compound  space group  theory  remark  result
LaBiO3  C2/c, #15  DFT (r2SCAN)  -  field gradient Vzz (Bi) -54.5 ×10²¹ V/m²; field gradient's asymmetry (Bi) 0.48; quadrupole coupling size (Bi) 556 MHz; highest NQR line (Bi) 91.0 MHz
Ag3Sc3NpS8  R-3m, #166  hybrid DFT (HSE06)  -  computed least direct gap 2.06 eV
MgGa2P2  P63/mmc  DFT (r2SCAN)  metallic, and in good metals electrons carry most of the heat  bulk over shear modulus 1.56; longitudinal sound speed 6.04 km/s; transverse sound speed 3.55 km/s; mean sound speed 3.94 km/s; Debye temperature 438 K; minimum lattice thermal conductivity 1.0 W/(m K)
HfP2S8  C2/m  r²SCAN+rVV10  -  computed least direct gap with spin-orbit coupling 1.09 eV
Rb2Ac2HfSe6  C2/m, #12  r²SCAN+rVV10  -  electrons per atom (filled shells, Se 4p) 4.7; band centre from the valence band top (filled shells, Se 4p) -1.30 eV
V2NiGe  P21/m  DFT (r2SCAN)  -  plasma frequency 2.69 eV; rms Fermi velocity 2.48 ×10⁵ m/s; resistivity times mean free path 18.8 ×10⁻¹⁶ Ω m²; lowest plasma frequency 1.87 eV; highest plasma frequency 3.35 eV; resistivity times mean free path along best axis 13.1 ×10⁻¹⁶ Ω m²
Sc4SiSeS2  P2/m, #10  DFT (r2SCAN)  -  mean Bader charge (Sc) 1.62 e; mean Bader charge (Si) -1.93 e; mean Bader charge (Se) -1.44 e; mean Bader charge (S) -1.56 e
CsRb2GdF6  C2/m  DFT (r2SCAN)  -  quadrupole coupling size (Rb) 12.4 MHz; highest NQR line (Rb) 6.93 MHz; field gradient Vzz (Gd) -3.09 ×10²¹ V/m²; field gradient's asymmetry (Gd) 0.81; quadrupole coupling size (Gd) 94.9 MHz; highest NQR line (Gd) 52.4 MHz
LaPtAs  P63/mmc, #194  DFT (r2SCAN)  -  plasma frequency 1.55 eV; rms Fermi velocity 3.22 ×10⁵ m/s; resistivity times mean free path 75.1 ×10⁻¹⁶ Ω m²; lowest plasma frequency 1.22 eV; highest plasma frequency 1.70 eV; resistivity times mean free path along best axis 69.1 ×10⁻¹⁶ Ω m²
Sc3CoRu2Ga3  P-62m  DFT (r2SCAN)  -  log moment slope with log volume 3.16; hydrostatic bulk modulus 129 GPa
La7GeP5  Cmcm, #63  r²SCAN+rVV10  -  mean Bader basin volume (La) 24.6 Å³; mean Bader basin volume (Ge) 41.1 Å³; mean Bader basin volume (P) 32.6 Å³
K2AgAs  Cmcm, #63  r²SCAN+rVV10  -  bulk modulus 25 GPa
KAgSe  P4/nmm, #129  r²SCAN+rVV10  -  elastic constant (C11) 60.9 GPa; elastic constant (C12) 14.5 GPa; elastic constant (C13) 25.4 GPa; elastic constant (C33) 53.7 GPa; elastic constant (C44) 11.9 GPa; elastic constant (C66) 18.1 GPa
Na2TiV2O6  C2/m, #12  hybrid DFT (HSE06)  -  computed least direct gap 2.41 eV
YW2MoO8  P2/c, #13  r²SCAN+U  -  distance to the next valence band of its spin 0.00 eV
Yb(CH3ON)2(HCO2)3  C2  DFT (r2SCAN)  -  field gradient Vzz (N) -5.30 ×10²¹ V/m²; field gradient's asymmetry (N) 0.25; quadrupole coupling size (N) 2.62 MHz; highest NQR line (N) 2.13 MHz